Calculated properties

V2O5 (space group P1) was studied in r2SCAN, where its density equals 3.36 g/cm³, its energy above competing phases equals 40 meV/atom and its cohesive energy equals 5.80 eV/atom. In the lab, V2O5 (Pmmn) shows a density of 3.335 g/cm³. In the lab, V2O5 (orthorhombic, Pmmn) shows a cohesive energy of 3802 kJ/mol (atomization energy at 0 K).

H$_6$LiRhSr$_2$ (space group Fm$\bar{3}$m, no. 225) was studied in PBEsol, where its density equals 4.39 g/cm³ and its states at Fermi level equals 0.30 per eV per atom.

Within r2SCAN, LiSi8 (space group Cm) is found to have a density of 2.33 g/cm³, a cohesive energy of 4.26 eV/atom and a states at Fermi level of 0.269 per eV per atom.

Nb$_4$Os$_3$Re (space group Im$\bar{3}$m, no. 229) was studied in PBE0, where its density equals 14.79 g/cm³.